Simulation summary

trigonal Hf2SnS3Te3 in P3m1 by vdW-DF-cx → density of states within about 0.2 eV of the Fermi level 0.245 states/eV per atom
tetragonal Co5Al4Si in P4/mmm by r2SCAN (remark: doubtful) → energy of formation -0.54 eV per atom
monoclinic ordered Si0.75Ge0.25Cl2 in Pm by HSE06+D3 → mean distance from Si to its 2 nearest neighbours 2.039 Å, mean distance from Ge to its 2 nearest neighbours 2.145 Å
cubic Sr2ScNbO6 in Fm-3m, on the lattice of Ba2ScNbO6 by HSE06 → mean distance to the nearest neighbour 2.186 Å, mean distance from the Sr site to its 12 nearest neighbours 2.906 Å